DFT results

According to r²SCAN+rVV10//rev-vdW-DF2, the CH<sub>2</sub>NH adsorbate on an ε-TaN(10-11) slab with N termination (remark: the same calculation in rev-vdW-DF2 missed its lab check on binding energies) has a harmonic free energy of adsorption at 10 Pa (200 °C) of -2.31 eV, a harmonic free energy of adsorption at 10 Pa (300 °C) of -2.04 eV and a harmonic free energy of adsorption at 10 Pa (400 °C) of -1.76 eV. At the BEEF-vdW on rescaled rev-vdW-DF2 geometries level, N out-diffusion at Al-terminated RuAl(100) (1.4 N atoms/nm², from its most stable site 2.15 to 4.3 Å deep to that up to 2.15 Å deep) (remark: not checked against measurements) shows an overall barrier (without zero-point energy) of 2.44 eV. At the r²SCAN+rVV10//rev-vdW-DF2 level, surface-bound CH<sub>2</sub>C(CH<sub>2</sub>)NH<sub>2</sub> on silicon-terminated CoSi<sub>2</sub>(111) (remark: the same calculation in rev-vdW-DF2 missed its lab check) shows a formation energy (against CH4(g), NH3(g) and H2(g)) of 2.44 eV. At the r2SCAN meta-GGA level, an O atom (bonded to 4 Zn; 3.36 Å from the defect) at an O vacancy holding two H (charge +2; as one H on metal and a hydroxyl; the missing O was bonded to 1 Ga and 3 Zn; nearest metals Ga at 1.7 Å, Zn at 2.0 Å, Zn at 2.1 Å, Zn at 2.4 Å and Ga at 3.3 Å) in amorphous In-Ga-Zn oxide (In:Ga:Zn = 1:3:6) (remark: not checked against measurements; a learned potential made the glass; includes a lasting rearrangement of the glass; without the cell's charged background, about 0.2 eV higher per unit of positive charge; with the core hole its sign may differ) shows an initial-state O 1s binding-energy shift (relative to its element's mean in the defect-free film) of 0.10 eV and an initial-state O 1s binding-energy shift (relative to the same atom without the defect) of 0.19 eV. At the ωB97X-D3(BJ) level, gaseous AlCl(OH2)⁻ (doublet, in loosely held pieces, anion of: aquachloroaluminium) shows a zero-point energy of 0.663 eV, a lowest harmonic wavenumber of 82 cm-1 and a highest harmonic wavenumber of 3812 cm-1. At the LAK on r²SCAN geometries level, an O atom (bonded to 3 Ga; 2.99 Å from the defect) at interstitial H (charge +1; as a hydroxyl; nearest metals Ga at 2.4 Å, Ga at 2.5 Å, Ga at 2.8 Å, Ga at 3.3 Å and Ga at 3.3 Å) in amorphous Ga<sub>2</sub>O<sub>3</sub> (remark: such values missed their lab check; a learned potential made the glass; includes a lasting rearrangement of the glass) shows a quadrupole coupling C_Q of ¹⁷O of 5.42 MHz. At the DFT (PBEsol) level, rutile TiO<sub>2</sub> with 1 Bi_Ti and 1 H_i per 8-f.u. cell (lowest arrangement found, stress-free, space group P1) (remark: not checked against measurements) shows a lowest zone-center optical phonon (25-atom cell, no LO-TO splitting) of 56 cm-1 and a highest zone-center optical phonon (25-atom cell, no LO-TO splitting) of 3332 cm-1. At the LAK on r²SCAN geometries level, In-doped 4H-SiC (P6₃mc, 1.0×10²¹ cm⁻³, 2.08% of Si sites substituted) (periodic array of neutral dopants, site beside 4 C (hexagonal), at the undoped r2SCAN lattice, site symmetry 3m, no spin-orbit coupling) (remark: not checked against measurements; another form is close in energy, and other methods may prefer it) shows a shift of the valence band edge on doping (aligned at the host's cores) of 0.137 eV, a spectral weight kept by the valence band edge of 72 %, a share of the valence band edge on In of 6.4 %, a spin splitting of the valence band edge (minority minus majority) of 0.032 eV, a shift of the conduction band edge on doping (aligned at the host's cores) of 0.072 eV and a spectral weight kept by the conduction band edge of 97 %. According to RPBE//rev-vdW-DF2, the SiHI<sub>2</sub>/Mo(111) adsorption system (remark: the same calculation in rev-vdW-DF2 missed its lab check; some starts fell apart, so it may be short-lived) has a formation energy (against HI(g), SiH4(g) and H2(g)) of -3.21 eV. At the DFT-LDA level, Sc-doped antipolar orthorhombic Pbca Hf<sub>0.5</sub>Zr<sub>0.5</sub>O<sub>2</sub> with 6.25% Sc on the cation sites and 1.56% charge-compensating O vacancies on the O sites (stress-free, one quasi-random Hf15Zr15Sc2O63 cell) (remark: not checked against measurements) shows an energy relative to the polar Pca21 phase of -12.8 meV per formula unit. According to r2SCAN meta-GGA, the bound vacancy–fluorine pair in Ag (space group Fm-3m, #225) (F next to 12 Ag) (remark: not checked against measurements; it has a very soft mode at the vacancy, so its vibrations are rough) has a binding energy of interstitial F to the vacancy (positive if they attract, with zero-point energy) of 1.31 eV. According to r²SCAN on r²SCAN+rVV10 geometries, a C atom (bonded to H and 2 O) of intact adsorbed HCOOH on dried amorphous SiO2, with strained, exposed Si and 1.4 free OH per nm² (coverage 0.69 per nm²) (remark: one small patch, and a learned potential made the glass; the surface is metastable, as it has a lower form; at best metastable, as a reacted form is lower) has a Bader charge of C (ground state) of 1.60 e. According to PBEsol (partly with r²SCAN force constants) + T-matrix and Boltzmann transport, Y on Al's site in alpha-Al2O3 (space group R-3c) (neutral, 1e20 defects/cm³, averaged over directions) (remark: the same calculation in r2SCAN missed its lab check) has a lattice thermal conductivity at 300 K (free paths limited by boundaries to 20 nm) of 10.4 W/(m K), a lattice thermal conductivity at 300 K (free paths limited by boundaries to 100 nm) of 15.7 W/(m K) and a lattice thermal conductivity at 300 K (free paths limited by boundaries to 1000 nm) of 22.0 W/(m K). According to transition-state theory on r²SCAN+rVV10, the reaction Hf(NEtMe)4 → Hf(NEtMe)3* + NEtMe* (Hf(NEtMe)4 = tetrakis(ethylmethylamido)hafnium) on Ru(0001), with a quarter layer of O in hcp hollows (2×2) (1.01 nm² cell, gas at 10 Pa) (remark: this method missed its lab check on sticking probabilities; crowded by its periodic images) has a log10 of the prefactor of the reaction from the adsorbed state in s⁻¹ (250 °C) of 12.7 and a log10 of the rate constant of the reaction from the adsorbed state in s⁻¹ (250 °C) of 11.2. At the DD-r²SCAN level, an aluminum monovacancy (V<sub>Al</sub>) in w-AlN (in its lowest form at each charge) (remark: not checked against measurements) shows a lowest principal value of the elastic dipole (positive if it expands the crystal) (charge -2, Fermi level at the valence band top) of -5.8 eV, a middle principal value of the elastic dipole (positive if it expands the crystal) (charge -2, Fermi level at the valence band top) of 14.5 eV and a highest principal value of the elastic dipole (positive if it expands the crystal) (charge -2, Fermi level at the valence band top) of 17.3 eV. At the dielectric-dependent range-separated hybrid r²SCAN level, P adatom on a freestanding 2H-WS<sub>2</sub> monolayer (remark: the same atoms are lower as another defect; such values missed their lab check) shows a transition level above valence band (+1/0) of 0.74 eV, a transition level below conduction band (+1/0) of 2.19 eV, a transition level relative to the vacuum level (+1/0) of -5.69 eV, a transition level above valence band (0/-1) of 2.31 eV, a transition level below conduction band (0/-1) of 0.62 eV and a transition level relative to the vacuum level (0/-1) of -4.12 eV. According to HSE06 hybrid DFT, an O atom (bonded to 1 Si at 1.77 Å and 3 Al at 1.94 to 2.21 Å; 1.6 Å into the amorphous Al2O3 from the interface) in a stack of amorphous Al2O3 on amorphous Si3N4 (remark: one small model of the interface) has an intrinsic-atomic-orbital (IAO) charge of O (ground state) of -0.84 e. According to r²SCAN+rVV10, (Li, Sc)-codoped w-ZnO with Li on 16.7% and Sc on 16.7% of cation sites (stress-free, one quasi-random Zn32Li8Sc8O48 cell) (remark: not checked against measurements) has a lattice constant a of 3.301 Å and a lattice constant c of 4.946 Å. According to LAK on r²SCAN geometries, an O atom (neighbours Ga at 1.93 Å (which has 5 O), Ga at 2.09 Å (5 O), In at 2.14 Å (5 O); H at 1.77 Å; 1.78 Å from the defect) at an O vacancy holding one H (charge 0; as H on metal; the missing O was bonded to 1 In, 1 Ga and 1 Zn; nearest metals Ga at 1.6 Å, In at 1.8 Å, Ga at 2.6 Å, Ga at 3.5 Å and Ga at 3.6 Å) in amorphous InGaZnO4 (remark: not checked against measurements; a learned potential made the glass; the structure isn't a minimum in HSE06; this form is never the stable one in HSE06) has an isotropic ¹⁷O hyperfine coupling of -37.4 MHz, a principal ¹⁷O hyperfine value (smallest in size) of -27.4 MHz, a principal ¹⁷O hyperfine value (middle in size) of -27.8 MHz and a principal ¹⁷O hyperfine value (largest in size) of -57.1 MHz. According to HISS, chromium replacing silicon (Cr<sub>Si</sub>) in zinc-blende SiGe (an ordered alloy, net spin 2 μB at charge 0 and 3 μB at charge -1) (remark: may be a broken-symmetry spin state; such values missed their lab check) has an emission width at 0 K (electron capture at charge 0) of 0.09 eV and an emission width at 0 K (hole capture at charge -1) of 0.10 eV. At the PBEsol ΔSCF on r²SCAN+rVV10 geometries level, a C atom (in C6H5S; bonded to H and 2 C, and to W of the surface; C-C 1.44 to 1.47 Å, C-surface W 2.20 Å; one of 2 alike) of reacted PhSH (split into C6H5S (on W) and H (on W)) on bare W(110) slab (coverage 0.88 per nm²) (remark: not checked against measurements; other products may be lower) shows a core-level C 1s binding-energy shift (relative to C bonded to H and 2 C in gaseous PhSH, 1.39 and 1.39 Å from its heavy neighbours, after adding the adsorbate-free surface's work function) of -1.44 eV. At the DFT-LDA level, anatase TiO2 with 2 Hf for Ti in 8 formula units (one quasi-random cell, stress-free, space group C2/m, the ideal anatase cell's axes a ≤ b, single domain at 0 K and fixed strain) (remark: the same calculation in r2SCAN+rVV10 missed its lab check; functionals give different space groups) shows a permittivity between fields of ±1 MV/cm (along a) of 68.4, a polarization induced by 1 MV/cm (along a) of 5.97 μC/cm² and an energy density stored at 1 MV/cm (along a) of 2.88 J/cm³. According to HSE06 hybrid DFT, the oxygen vacancy with adjacent nitrogen substitution (2 N for 2 O) close to the interface of amorphous SiO<sub>2</sub> on amorphous InGaZnO<sub>4</sub> (model 2) (0.5 Å into the amorphous InGaZnO4 from interface 2) (remark: one site in one model; the glass itself may hold the carrier; the defect moves or rebonds away from this site; includes a wider rearrangement of the stack; an unsure charge correction; this method missed its lab check) has a transition level above valence band of amorphous InGaZnO4 (+4/+2) of 1.81 eV and a transition level above valence band of amorphous InGaZnO4 (+2/0) of 1.92 eV. According to transition-state theory on r²SCAN+rVV10, tetrakis(dimethylamido)hafnium adsorbed on a full inhibitor layer of butylphosphonic acid (bound by BuPO3H2 + OH* → PC4H10O3* + H2O; 3.3 per nm²) on a-HfO<sub>2</sub> slab with 6.7 surface OH per nm² (1.19 nm² cell, gas at 10 Pa) (remark: not checked against measurements; one patch of a glass that a learned potential made; with estimated vibrations) has a log10 of the equilibrium fractional coverage by the intact molecule, ignoring reactions (250 °C) of -8.5.